[PBEsol] Hf2NiSi2 [C2/m] (remark: doubtful: the average over energy may be far from the value at the Fermi level itself, and can even change the other way): density of states within about 0.4 eV of the Fermi level = 0.492 states/eV per atom
[r²SCAN] CaCu2Ga3 [P6/mmm, No. 191], Au(Cu), substitution level 1/12: density of states within about 0.4 eV of the Fermi level = 0.241 states/eV per atom
[r²SCAN] double perovskite Ba2CoMoO6 (remark: doubtful: the cell's symmetry or starting geometry may have kept it from a lower structure): density of states within about 0.4 eV of the Fermi level = 0.323 states/eV per atom
[OFR2] Zr3Ta3Al2C4 [P3m1, No. 156]: density of states within about 0.4 eV of the Fermi level = 0.321 states/eV per atom
[r²SCAN] VPd3Au12 [P4/mmm], neutral V interstitial, 32-atom cell (remark: doubtful: the average over energy may be far from the value at the Fermi level itself, and can even change the other way): density of states within about 0.4 eV of the Fermi level = 0.396 states/eV per atom
[AM05] Sr2CaPt8Pd [C2/m], neutral Sr interstitial, 36-atom cell: density of states within about 0.4 eV of the Fermi level = 0.601 states/eV per atom
[PBEsol] CoPtNiAl3 [P4/mmm, No. 123], Ag(Pt), substitution level 1/8: density of states within about 0.4 eV of the Fermi level = 0.446 states/eV per atom
[r2SCAN-L] Sc2NbB6 [P6/mmm], C substituting for B, 16.7% C (remark: doubtful: the average over energy may be far from the value at the Fermi level itself, and can even change the other way): density of states within about 0.4 eV of the Fermi level = 0.140 states/eV per atom
[rev-vdW-DF2] ScZr3N4 [Pm-3m]: density of states within about 0.4 eV of the Fermi level = 0.312 states/eV per atom
[N12] LaPtSn2 [P21/m, No. 11], Bi(Sn) (site 1 of 3), substitution level 1/16: density of states within about 0.4 eV of the Fermi level = 0.445 states/eV per atom
[HSE12s] Sn5SiGe6 [P1, No. 1], Ge(Sn)^0 (next to 1 Ge, 2 Si and 1 Sn), 24-atom simulation cell: density of states within about 0.4 eV of the Fermi level = 0.053 states/eV per atom
[r²SCAN] SrCa2Zn2 [C2/m, No. 12], Na(Sr), substitution level 1/5: density of states within about 0.4 eV of the Fermi level = 0.791 states/eV per atom